Within DFT-PBE, Sn2SSe (R-3m) (under 0.5 GPa pressure) is found to have a lowest ω_opt(Γ) (< 0 if imaginary) of 23.12 cm⁻¹.

MnFeCo3Pd3 (Pmmm) was studied in PET-OMat-S (machine-learned potential), where its lowest ω_opt(Γ) (< 0 if imaginary) equals 110.9 cm⁻¹.

Na2LaNdO4 (I-4m2) was studied in MACE-MPA-0 (machine-learned potential), where its lowest ω_opt(Γ) (< 0 if imaginary) equals 76.37 cm⁻¹.

In2NP (Pmn21) was studied in PBE+D3(BJ), where its lowest ω_opt(Γ) (< 0 if imaginary) equals 41.46 cm⁻¹.

Within DFT (LDA), WMoAgAl5 (P4/mmm) is found to have a lowest ω_opt(Γ) (< 0 if imaginary) of 43.01 cm⁻¹.

Lu2CaS4 (Fd-3m) was studied in MACE-MPA-0 (machine-learned potential), where its lowest ω_opt(Γ) (< 0 if imaginary) equals 47.22 cm⁻¹.

Within MACE-MPA-0 (machine-learned potential), Fe7Co (Cmmm) is found to have a lowest ω_opt(Γ) (< 0 if imaginary) of 159.6 cm⁻¹.

Within DFT-PBEsol, C11b Cr2Al (I4/mmm) (+2% uniaxial strain along [110]) is found to have a lowest ω_opt(Γ) (< 0 if imaginary) of 215.4 cm⁻¹.

Within revPBE, Cu2O (Pn-3m) is found to have a lowest ω_opt(Γ) (< 0 if imaginary) of 74.75 cm⁻¹.

Within PET-MAD-S 1.6 (machine-learned potential), Y2Sc5InN8 (P4/mmm) is found to have a lowest ω_opt(Γ) (< 0 if imaginary) of 121.4 cm⁻¹.

delafossite LuAgO2 (R-3m) (+1.5% uniaxial strain along [11-20]) was studied in DFT-PBEsol, where its lowest ω_opt(Γ) (< 0 if imaginary) equals 78.02 cm⁻¹, its average electronic part of the relative permittivity equals 5.348 and its directionally averaged long-wavelength refractive index equals 2.313.

Within PBE+D3(BJ), AlBNSb (R3m) is found to have a lowest ω_opt(Γ) (< 0 if imaginary) of 85.07 cm⁻¹.

Within PET-OMat-S (machine-learned potential), Cd2Zn2S3Se (P3m1) is found to have a lowest ω_opt(Γ) (< 0 if imaginary) of 37.51 cm⁻¹.

Within DFT-PBEsol, SrTiO3 (R3m) (remark: doubtful) is found to have a lowest ω_opt(Γ) (< 0 if imaginary) of 67.84 cm⁻¹.

Within DFT-PBEsol, TiMoCN (P3m1) is found to have a lowest ω_opt(Γ) (< 0 if imaginary) of 192.8 cm⁻¹.

HgMgSeTe (Pmm2) was studied in DFT (LDA), where its lowest ω_opt(Γ) (< 0 if imaginary) equals 24.91 cm⁻¹.

Within PBE+D3(BJ), Cd2I3Cl (R-3m) ((0001)-plane biaxial strain: +0.8%) is found to have a lowest ω_opt(Γ) (< 0 if imaginary) of 36.56 cm⁻¹, an average electronic part of the relative permittivity of 4.741 and a directionally averaged long-wavelength refractive index of 2.177.

ZrTiN2 (P4/mmm) (under 1.5 GPa pressure) was studied in DFT (r2SCAN), where its lowest ω_opt(Γ) (< 0 if imaginary) equals 226.7 cm⁻¹.

Within MACE-MPA-0 (machine-learned potential), AlGa3Sb3As (Cm) is found to have a lowest ω_opt(Γ) (< 0 if imaginary) of 48.10 cm⁻¹.

Within DFT (r2SCAN), PbSnSSe (Pmm2) (applied [010]–[100] shear of +4.5%) is found to have a lowest ω_opt(Γ) (< 0 if imaginary) of -45.90 cm⁻¹.

ScGaN2 (R-3m) was studied in DFT-PBE, where its lowest ω_opt(Γ) (< 0 if imaginary) equals 124.5 cm⁻¹ and its average electronic part of the relative permittivity equals 9.085.

Ag5CuSn2 (Pmm2) was studied in PW91, where its lowest ω_opt(Γ) (< 0 if imaginary) equals 49.62 cm⁻¹.

Within DFT (LDA), Sb3As (R-3m) is found to have a lowest ω_opt(Γ) (< 0 if imaginary) of 46.86 cm⁻¹.

Within DFT (LDA), InGaSe2 (R3m) ((0001)-plane biaxial strain: +2%) is found to have a lowest ω_opt(Γ) (< 0 if imaginary) of 47.05 cm⁻¹.

Within PET-MAD-S 1.6 (machine-learned potential), Pb2Si3 (Cm) is found to have a lowest ω_opt(Γ) (< 0 if imaginary) of 42.42 cm⁻¹.

Na3ClI2 (P-3m1) ((0001)-plane biaxial strain: -1.5%) was studied in DFT-PBE, where its lowest ω_opt(Γ) (< 0 if imaginary) equals 44.19 cm⁻¹ and its average electronic part of the relative permittivity equals 3.139.

SiO2 (P6322) (under 8 GPa pressure) was studied in non-SCC DFTB (tight binding), where its lowest ω_opt(Γ) (< 0 if imaginary) equals -70.26 cm⁻¹.

Within GFN1-xTB (tight binding), Ga3AlAs4 (Amm2) is found to have a lowest ω_opt(Γ) (< 0 if imaginary) of 42.78 cm⁻¹.

InFe3O6 (R3) was studied in PET-OMat-S (machine-learned potential), where its lowest ω_opt(Γ) (< 0 if imaginary) equals 137.4 cm⁻¹.

SnSiO4 (Cmmm) (biaxially strained by -4.5% in the (100) plane, cell otherwise fixed) was studied in DFT-PBEsol, where its lowest ω_opt(Γ) (< 0 if imaginary) equals 46.59 cm⁻¹.

V6PtSi (Pm-3) ((001)-plane biaxial strain: -1.5%) was studied in DFT-PBE, where its lowest ω_opt(Γ) (< 0 if imaginary) equals 85.10 cm⁻¹.

Within MACE-MPA-0 (machine-learned potential), Fe4CoPdNi2 (P4/mmm) (remark: doubtful: it relaxed to a cell whose proportions differ from the given one's by over 8%) is found to have a lowest ω_opt(Γ) (< 0 if imaginary) of -81.91 cm⁻¹.